With MACE-MPA-0 (machine-learned potential), we obtain for MnCuZnAl (P4mm, #99) a bulk modulus B0 of 120 GPa.
Calculations on SnCuO₂ (P4mm, #99) with PBE+D3(BJ) (remark: doubtful: it relaxed to a cell whose proportions differ from the given one's by over 8%) yield a bulk modulus B0 of 38 GPa.
Calculations on ZnSiPSb (Pmm2, #25) with PET-OMat-S (machine-learned potential) yield a bulk modulus B0 of 62 GPa.
Calculations on PbSi₄C₅ (I4̄m2, #119) with PET-MAD-S 1.6+D3(BJ) (machine-learned potential) yield a bulk modulus B0 of 191 GPa.